DFT results

[PBE0-D3(BJ)] gaseous Te(iPr)2: d_Te-C (central atom-ligand bond) = 2.166 angstrom, q_IAO of the central Te = 0.20 e, QTAIM atomic charge q(Te) at the central atom = 0.34 e
[ωB97X-D3(BJ)] gaseous TeMeCl⁺, doublet, cation of: chloro(methyl)tellurium: internuclear separation R(Te–C) = 2.094 angstrom, internuclear separation R(Te–Cl) = 2.241 angstrom, ∠C–Te–Cl = 97 degrees